Calculated properties

m-HfO2, complex of a Sn-on-Hf substitution and interstitial O (Sn_Hf–O_i), charge -1, spin 1/2, about C1 symmetry, nucleus: Hf with 8 O at 2.06 to 2.32 Å, 2.1 Å from the atom with the most spin by HSE06 (remark: this charge is never the stable one; the isotropic part lacks core polarization) => principal component of A(¹⁷⁷Hf) with the smallest absolute value -25.8 MHz, principal component of A(¹⁷⁷Hf) with the second-largest magnitude -26.3 MHz, principal component of A(¹⁷⁷Hf) with the largest absolute value -27.8 MHz